Calculated properties

polar Pca2₁ HfO<sub>2</sub> containing Tm on 12.5% of cation sites together with compensating O-site vacancies on 3.12% of O sites, no applied stress, one quasirandom Hf<sub>28</sub>Tm<sub>4</sub>O<sub>62</sub> supercell, single-domain homogeneous reversal by way of the T phase (P4_2/nmc)
functional: DFT-r2SCAN
remark: the same calculation in r2SCAN+rVV10 missed its lab check; real films switch at far lower fields
forward intrinsic coercive field (maximum-slope estimate from the switching path): 10.3 MV/cm
intrinsic coercive field from the maximum slope of the switching path, backward: 3.6 MV/cm

corundum (aluminum(III) oxide), Ge<sub>Al</sub>-Ca<sub>Al</sub> pair, charge -1, spin 1/2, about C3 symmetry, nucleus: O with 3 Al at 1.82 to 1.94 Å and 1 Ge at 2.05 Å, 2.05 Å from the atom with the most spin, mean of 3 alike
functional: DFT-HSE06
remark: this charge is never the stable one
¹⁷O Fermi contact term: -129 MHz
axial component of the ¹⁷O hyperfine tensor, (A∥ − A<sub>iso</sub>)/2: -18.7 MHz
quadrupolar coupling constant χ of oxygen-17: 2.42 MHz
η<sub>EFG</sub>: 0.47
net spin within the atom's Voronoi cell: 0.116 electrons
local s-channel spin population (PAW-sphere projection): 0.014 electrons